{"compound": "SrCaAuSi₃", "space_group": "Fmmm", "method": "r2SCAN", "field gradient Vzz (Au) [×10²¹ V/m²]": 38.2, "field gradient's asymmetry (Au)": 0.12, "quadrupole coupling size (Au) [MHz]": 505, "highest NQR line (Au) [MHz]": 253}
{"compound": "BaIr₂B₂", "space_group": "Fddd", "method": "r2SCAN", "field gradient Vzz (Ir) [×10²¹ V/m²]": 36.2, "field gradient's asymmetry (Ir)": 0.34}
{"compound": "CrRh₄Ir", "space_group": "Cmmm", "method": "r2SCAN", "field gradient Vzz (Ir) [×10²¹ V/m²]": -6.31, "field gradient's asymmetry (Ir)": 0.34}
{"compound": "Tl₂AuF₈", "space_group": "C2/m", "method": "r2SCAN", "field gradient Vzz (Au) [×10²¹ V/m²]": -4.38, "field gradient's asymmetry (Au)": 0.93, "quadrupole coupling size (Au) [MHz]": 57.9, "highest NQR line (Au) [MHz]": 32.9}
{"compound": "Pd₉Pt₂Bi", "space_group": "P4/mmm", "method": "r2SCAN", "field gradient Vzz (Pt) [×10²¹ V/m²]": -2.42, "field gradient's asymmetry (Pt)": 0.00}
{"compound": "IrSbAs", "space_group": "P21/c", "method": "r2SCAN", "field gradient Vzz (Ir) [×10²¹ V/m²]": 19.5, "field gradient's asymmetry (Ir)": 0.42, "quadrupole coupling size (Ir) [MHz]": 386, "highest NQR line (Ir) [MHz]": 198}
{"compound": "La6RhIr2", "space_group": "C2/c", "method": "r2SCAN", "field gradient Vzz (Ir) [×10²¹ V/m²]": -5.83, "field gradient's asymmetry (Ir)": 0.29, "quadrupole coupling size (Ir) [MHz]": 115, "highest NQR line (Ir) [MHz]": 58.3}
{"compound": "TlCeAuSe₃", "space_group": "Cmcm", "method": "r2SCAN+rVV10", "field gradient Vzz (Au) [×10²¹ V/m²]": -11.4, "field gradient's asymmetry (Au)": 0.16, "quadrupole coupling size (Au) [MHz]": 151, "highest NQR line (Au) [MHz]": 75.8}